DFT results

crystal  symmetry  case  functional  result
(110)-oriented LaCu3Ni4O12 surface  Im-3  -  DFT-r2SCAN  H2O adsorption energy (r2SCAN) -0.93 eV
Co3AlSi5  C2/c  -  DFT-r2SCAN  H2O adsorption energy (r2SCAN) -0.99 eV; NH3 adsorption energy (r2SCAN) -1.40 eV; adsorption energy of H2O relative to that of NH3 at the r²SCAN level 0.412 eV
(001)-oriented Mn3FeCo4 surface  P4/mmm  -  DFT-r2SCAN  H2O adsorption energy (r2SCAN) -0.62 eV; NH3 adsorption energy (r2SCAN) -0.86 eV; adsorption energy of H2O relative to that of NH3 at the r²SCAN level 0.24 eV
NiAu  P4/nmm  (001) surface  DFT-r2SCAN  H2O adsorption energy (r2SCAN) -0.23 eV
Zr3Cu4Ge4  Immm  (121) surface  DFT-r2SCAN  H2O adsorption energy (r2SCAN) -0.98 eV; NH3 adsorption energy (r2SCAN) -1.29 eV; adsorption energy of H2O relative to that of NH3 at the r²SCAN level 0.311 eV
(001)-oriented Mg2Ag5Sn surface  P4/mmm  -  DFT-r2SCAN  H2O adsorption energy (r2SCAN) -0.76 eV; NH3 adsorption energy (r2SCAN) -0.93 eV; adsorption energy of H2O relative to that of NH3 at the r²SCAN level 0.17 eV
(001)-oriented WNi3 surface  Pmmn  -  DFT-r2SCAN  H2O adsorption energy (r2SCAN) -0.54 eV
Ag8In2Sn  C2/m  -  DFT-r2SCAN  H2O adsorption energy (r2SCAN) -0.24 eV; NH3 adsorption energy (r2SCAN) -0.38 eV; adsorption energy of H2O relative to that of NH3 at the r²SCAN level 0.142 eV
(22-41)-oriented Er5Ru19P12 surface  P-62m  -  DFT-r2SCAN  H2O adsorption energy (r2SCAN) -1.00 eV; NH3 adsorption energy (r2SCAN) -1.15 eV; adsorption energy of H2O relative to that of NH3 at the r²SCAN level 0.151 eV
(131)-oriented MnCo5 surface  Cmmm  -  DFT-r2SCAN  H2O adsorption energy (r2SCAN) -0.65 eV
CaCu3Mn2Ru2O12  Pn-3  (100) surface, slab: large  DFT-r2SCAN  H2O adsorption energy (r2SCAN) -0.93 eV; NH3 adsorption energy (r2SCAN) -1.54 eV; adsorption energy of H2O relative to that of NH3 at the r²SCAN level 0.615 eV
(100)-oriented ScRh3B surface  Pm-3m  -  DFT-r2SCAN  H2O adsorption energy (r2SCAN) -0.84 eV; NH3 adsorption energy (r2SCAN) -1.03 eV; adsorption energy of H2O relative to that of NH3 at the r²SCAN level 0.187 eV
(10-11)-oriented Ce2Co3Ru surface  R-3m  -  DFT-r2SCAN  H2O adsorption energy (r2SCAN) -0.84 eV; NH3 adsorption energy (r2SCAN) -0.74 eV; adsorption energy of H2O relative to that of NH3 at the r²SCAN level -0.094 eV
(11-21)-oriented PrNiZn surface  P-62m  -  DFT-r2SCAN  H2O adsorption energy (r2SCAN) -0.83 eV; NH3 adsorption energy (r2SCAN) -0.89 eV; adsorption energy of H2O relative to that of NH3 at the r²SCAN level 0.060 eV
γ′-Ni3Al  Pm-3m  (111) surface  DFT-r2SCAN  H2O adsorption energy (r2SCAN) -0.38 eV; NH3 adsorption energy (r2SCAN) -0.79 eV; adsorption energy of H2O relative to that of NH3 at the r²SCAN level 0.408 eV
(210)-oriented TiRhAs surface  Pnma  -  DFT-r2SCAN  H2O adsorption energy (r2SCAN) -0.98 eV; NH3 adsorption energy (r2SCAN) -1.29 eV; adsorption energy of H2O relative to that of NH3 at the r²SCAN level 0.31 eV